First-principles data

When a 2D sheet of PbSeO₃ is calculated with DFT-PBE, the direction-averaged hole mass m_h (harmonic mean) is 2.593 mₑ.